Computed values

Crystal	Symmetry	Case	Method	Remark	Result
orthorhombic GaLaO$_{3}$	Pnma	zinc-for-gallium substitution ($\mathrm{Zn_{Ga}}$)	the study of a defect (r2SCAN, against HSE06's band edges, with one trapped carrier's self-interaction removed)	-	ΔE$_{f}$ of the defect at midgap under optimal growth conditions for its formation -0.14 eV
NaNiVO4	R-3	-	r2SCAN+U	-	calculated E$_{g}$ (direct) 3.09 eV
Cs$_{4}$AsCl$_{3}$	P2$_{1}$	-	r2SCAN+rVV10	-	ΔH$_{f}$ -1.86 eV atom⁻¹
Ga$_{3}$BAs$_{4}$	I$\bar{4}$2m	-	DD-r2SCANH with spin-orbit coupling	-	offset of the lowest direct gap above the band gap computed with DD-r²SCANH 0.05 eV
Ag$_{2}$PdS	Cmcm	-	r2SCAN	-	bulk modulus B$_{0}$ 84 GPa
CaY2S4	Fd-3m	(310) surface	r2SCAN	-	γ$_{surf}$ 0.75 J m⁻²
Cu$_{5}$Ni$_{2}$Zr$_{2}$	C2/m	-	r2SCAN, at 300 K with vibrations	-	V(300 K) from r2SCAN with phonon contributions 13.55 Å^3/atom
V$_{4}$Ti$_{2}$C$_{5}$	C2/m	hydrogen interstitial ($\mathrm{H_{i}}$)	r2SCAN	-	E$_{bind}$ (single H interstitial) 0.78 eV; effective volume of one added hydrogen atom 0.1 Å3; difference in total cell magnetic moment (with minus without one interstitial H atom) 0.00 μB
Pd$_{6}$Ge$_{2}$Bi	P$\bar{6}$2m	(10$\bar{1}$1) facet	r2SCAN	on the second side of (10−11), next to Pd	dissociation barrier of adsorbed H$_{2}$ (r2SCAN) 0.23 eV; r2SCAN transition-state energy for H$_{2}$ dissociation -0.16 eV; E$_{ads}$(dissociated H$_{2}$, adjacent fragments, r2SCAN) -0.57 eV
CaAuSb	P63mc	(0001) surface	r2SCAN	-	γ$_{surf}$ 0.75 J m⁻²
NbInF$_{8}$	P1	(001) facet	r2SCAN+rVV10	from the mean of two unlike faces	semilocal ionisation potential IP = E$_{vac}$ − E$_{V}$ 9.62 eV; electron affinity at the semilocal level 4.86 eV
Sc4InN5	R-3m	-	r2SCAN	-	ΔH$_{f}$ -1.71 eV atom⁻¹
CaCdSe2	R-3m	-	r2SCAN+rVV10	-	magnetic moment per atom 0.00 μB per atom
GdNbO4	C2/c	-	r2SCAN	-	site magnetic moment (max.) 6.88 μB; magnetization 0.00 T; energy advantage of parallel spin alignment over the best alternative arrangement -1 meV per magnetic atom
Ta$_{3}$HfSi$_{2}$	Fmm2	(101) facet	r2SCAN	-	γ$_{surf}$ 2.61 J m⁻²
MgB$_{2}$C$_{2}$	Cmce	-	r2SCAN	-	density ρ 2.44 g cm⁻³; formation energy with respect to competing phases -117 meV per atom; atomization energy per atom 6.09 eV atom⁻¹
Ge16IrO48SbSn6	P1, no. 1	-	r2SCANh	-	ΔH$_{f}$ -1.70 eV atom⁻¹
Ga$_{26}$NbTi$_{9}$KO$_{5}$	I4mm	-	r2SCAN	-	density ρ 6.55 g cm⁻³; formation energy with respect to competing phases 76 meV per atom; atomization energy per atom 4.11 eV atom⁻¹; N(E$_{F}$) 0.27 per eV per atom
SiTeS	P21/c	-	derived from HSE06, and from the study of self-trapping (r2SCAN+rVV10, with the carrier's self-interaction removed), with any spin-orbit correction	-	calculated band gap (including any spin-orbit correction) minus the self-trapped hole level depth 1.92 eV
W$_{8}$RuMg$_{23}$O$_{48}$	P1	-	r2SCANh	-	volume 10.1 Å^3/atom
YB2C2	P4/mbm	(102) surface	r2SCAN	-	γ$_{surf}$ 1.89 J m⁻²
Rb2CoSe2	Ibam	(010) surface	r2SCAN+rVV10	-	IP 2.84 eV
Sn$_{2}$InTe$_{2}$Br	P2$_{1}$/m	-	r2SCAN+rVV10	-	volume 31.5 Å^3/atom
Mg$_{4}$As$_{2}$O	R$\bar{3}$	(01$\bar{1}$2) facet	r2SCAN+rVV10	may be polar	γ$_{surf}$ 0.87 J m⁻²